First-principles data

crystal  theory  remark  E_vac(with sheet) − E_vac(without sheet) [eV]
ML MoSSe (S side down) supported on Ag (100)  r2SCAN+rVV10  -  -0.216
ML ZrSe3 supported on 1T-TaSe2  r2SCAN+rVV10  -  -0.077
ML MoS2 supported on Ag (110)  r2SCAN+rVV10  -  0.353
ML ZrS2 supported on AuAl2 (111)  r2SCAN+rVV10  -  0.881
ML MoTe2 supported on Cu (100)  r2SCAN+rVV10  -  -0.350
monolayer HfS2 on Rh(110)  r2SCAN+rVV10  the sheet didn't stay whole  0.531
ML MoSSe (Se side down) supported on AuAl2 (111)  r2SCAN+rVV10  -  0.787
monolayer SnSe on 1T-TaS2  r2SCAN+rVV10  -  -0.546
monolayer α-In2Se3 (octahedral In down) on Al(110)  r2SCAN+rVV10  the sheet didn't stay whole  0.029
monolayer MoSi2N4 on 1T-TaSe2  r2SCAN+rVV10  -  -0.157
ML antimonene supported on Ir (110)  r2SCAN+rVV10  the sheet didn't stay whole  -0.775
monolayer PtTe2 on Cu(110)  r2SCAN+rVV10  -  0.078
ML WSSe (S side down) supported on 1T-TaS2  r2SCAN+rVV10  -  -0.846
ML GaTe supported on Rh (110)  r2SCAN+rVV10  the sheet didn't stay whole  -0.302
ML BiOI supported on 1T-TaSe2  r2SCAN+rVV10  -  -0.076
ML SnSe2 supported on 1T-TaSe2  r2SCAN+rVV10  -  0.293